Computed values

1. (100) face of bare copper, ordered monolayer of the carboxylic acid C5H10O2 (R-COOH → RCOO* + ½ H2, R = butyl), 3.94 molecules per square nanometre, with 1 in the computational cell: r2SCAN+rVV10 on rev-vdW-DF2 geometries (remark: this kind of calculation missed its lab check; such changes were mostly too negative) Φ_coated − Φ_uncoated -0.88 eV
2. (110) face of bare tungsten, ordered monolayer of the thiol C4H10S (R-SH → RS* + ½ H2, R = butyl), 4.04 molecules per square nanometre, with 2 in the computational cell: BEEF-vdW on rev-vdW-DF2 geometries (remark: this kind of calculation missed its lab check; such changes were mostly too negative) Φ_coated − Φ_uncoated -2.06 eV
3. bare m-HfO2(001) surface, ordered monolayer of the thiol C18H38S (R-SH → RS* + H*, R = octadecyl, H* on a surface anion), 2.53 molecules per square nanometre, with 2 in the computational cell: BEEF-vdW on rev-vdW-DF2 geometries (remark: this kind of calculation missed its lab check; such changes were mostly too negative; includes a rearrangement of the surface) ΔΦ (vacuum level shift, no band bending) -0.53 eV
4. (110) face of bare molybdenum, ordered monolayer of the sulfonic acid C4H10O3S (R-SO3H → RSO3* + ½ H2, R = butyl), 4.09 molecules per square nanometre, with 2 in the computational cell: rev-vdW-DF2 (remark: this kind of calculation missed its lab check; such changes were mostly too negative) Φ_coated − Φ_uncoated -2.94 eV
5. (0001) face of bare cobalt, ordered monolayer of the phosphonic acid C4H11O3P (R-PO(OH)2 → RPO3* + H2, R = butyl), 3.17 molecules per square nanometre, with 1 in the computational cell: optB88-vdW on rev-vdW-DF2 geometries (remark: this kind of calculation missed its lab check; such changes were mostly too negative; noisy by about 0.05 eV) Φ_coated − Φ_uncoated -1.26 eV
6. bare α-Al2O3(0001), ordered monolayer of the carboxylic acid C5H10O2 (R-COOH → RCOO* + H*, R = butyl, H* on a surface anion), 5.11 molecules per nm², 1 per cell: optB88-vdW on rev-vdW-DF2 geometries (remark: this kind of calculation missed its lab check; such changes were mostly too negative) ΔΦ (vacuum level shift, no band bending) -0.35 eV
7. bare TiN(100) surface, ordered monolayer of the thiol C2H6S (R-SH → RS* + ½ H2, R = ethyl), 4.48 molecules per square nanometre, with 2 in the computational cell: r2SCAN+rVV10 on rev-vdW-DF2 geometries (remark: this kind of calculation missed its lab check; such changes were mostly too negative) Φ_coated − Φ_uncoated 1.11 eV
8. bare AlN(10-10) surface, ordered monolayer of the thiol C8H18S (R-SH → RS* + H*, R = octyl, H* on a surface anion), 4.32 molecules per square nanometre, with 2 in the computational cell: optB88-vdW on rev-vdW-DF2 geometries (remark: this kind of calculation missed its lab check; such changes were mostly too negative) ΔΦ (vacuum level shift, no band bending) -0.35 eV
9. (110) face of bare tantalum, ordered monolayer of the thiol C10H5F17S (R-SH → RS* + ½ H2, R = 1H,1H,2H,2H-perfluorodecyl), 2.61 molecules per square nanometre, with 1 in the computational cell: optB88-vdW on rev-vdW-DF2 geometries (remark: this kind of calculation missed its lab check; such changes were mostly too negative; noisy by about 0.05 eV) Φ_coated − Φ_uncoated -0.74 eV
10. bare m-WO3(001) surface, ordered monolayer of the thiol C12H23F3S (R-SH → RS* + H*, R = 12,12,12-trifluorododecyl, H* on a surface anion), 3.69 molecules per square nanometre, with 2 in the computational cell: r2SCAN+rVV10 on rev-vdW-DF2 geometries (remark: this kind of calculation missed its lab check; such changes were mostly too negative; protons moved, so the layer isn't quite the equation's product) ΔΦ (vacuum level shift, no band bending) 0.13 eV
11. α-quartz SiO2(0001) surface with a geminal silanol density of 9.7 nm⁻², ordered monolayer of the aminosilane C6H17NSi (O-H* + R-SiMe2(NMe2) → O-SiMe2R* + HNMe2, R = ethyl), 3.25 molecules per square nanometre, with 2 in the computational cell: BEEF-vdW on rev-vdW-DF2 geometries (remark: this kind of calculation missed its lab check; such changes were mostly too negative) ΔΦ (vacuum level shift, no band bending) -1.25 eV
12. clean TiO2 anatase (101), ordered monolayer of the thiol C2H6S (R-SH → RS* + H*, R = ethyl, H* on a surface anion), 2.58 molecules per square nanometre, with 1 in the computational cell: optB88-vdW on rev-vdW-DF2 geometries (remark: this kind of calculation missed its lab check; such changes were mostly too negative; protons moved, so the layer isn't quite the equation's product) ΔΦ (vacuum level shift, no band bending) -1.33 eV
13. bare Cu2O(111) surface, ordered monolayer of the alcohol C10H5F17O (R-OH → RO* + H*, R = 1H,1H,2H,2H-perfluorodecyl, H* on a surface anion), 1.61 molecules per square nanometre, with 1 in the computational cell: optB88-vdW on rev-vdW-DF2 geometries (remark: this kind of calculation missed its lab check; such changes were mostly too negative; a non-stoichiometric surface may be more stable; protons moved, so the layer isn't quite the equation's product; includes a rearrangement of the surface; the reference surface relaxed to a lower form) ΔΦ (vacuum level shift, no band bending) -1.04 eV
14. bare Au(111), ordered monolayer of the carboxylic acid C9H18O2 (R-COOH → RCOO* + ½ H2, R = octyl), 5.49 molecules per nm², 2 per cell: r2SCAN+rVV10 on rev-vdW-DF2 geometries (remark: this kind of calculation missed its lab check; such changes were mostly too negative; without the herringbone reconstruction) Φ_coated − Φ_uncoated -0.87 eV
15. (0001) face of bare ruthenium, ordered monolayer of the carboxylic acid C9H18O2 (R-COOH → RCOO* + ½ H2, R = octyl), 4.54 molecules per square nanometre, with 2 in the computational cell: r2SCAN+rVV10 on rev-vdW-DF2 geometries (remark: this kind of calculation missed its lab check; such changes were mostly too negative) Φ_coated − Φ_uncoated -1.51 eV
16. bare GaN(10-10) surface, ordered monolayer of the thiol C12H26S (R-SH → RS* + H*, R = dodecyl, H* on a surface anion), 2.43 molecules per square nanometre, with 2 in the computational cell: rev-vdW-DF2 (remark: this kind of calculation missed its lab check; such changes were mostly too negative) ΔΦ (vacuum level shift, no band bending) -0.36 eV
17. Si(111), with one H on each top Si atom, ordered monolayer of the alkene C14H28 (Si-H* + R-CH=CH2 → Si-CH2CH2R*, R = dodecyl), 3.91 molecules per nm², 2 per cell: optB88-vdW on rev-vdW-DF2 geometries (remark: this kind of calculation missed its lab check; such changes were mostly too negative) ΔΦ (vacuum level shift, no band bending) -0.75 eV
18. (111) face of bare silver, ordered monolayer of the thiol C12H26S (R-SH → RS* + ½ H2, R = dodecyl), 5.56 molecules per square nanometre, with 2 in the computational cell: r2SCAN+rVV10 on rev-vdW-DF2 geometries (remark: this kind of calculation missed its lab check; without the metal adatoms that real thiolates bind; such changes were mostly too negative) Φ_coated − Φ_uncoated -0.85 eV
19. (111) face of bare rhodium, ordered monolayer of the thiol C18H38S (R-SH → RS* + ½ H2, R = octadecyl), 4.02 molecules per square nanometre, with 1 in the computational cell: BEEF-vdW on rev-vdW-DF2 geometries (remark: this kind of calculation missed its lab check; such changes were mostly too negative) Φ_coated − Φ_uncoated -1.44 eV
20. bare m-ZrO2(-111) surface, ordered monolayer of the thiol C18H38S (R-SH → RS* + H*, R = octadecyl, H* on a surface anion), 2.25 molecules per square nanometre, with 1 in the computational cell: BEEF-vdW on rev-vdW-DF2 geometries (remark: this kind of calculation missed its lab check; such changes were mostly too negative) ΔΦ (vacuum level shift, no band bending) -0.64 eV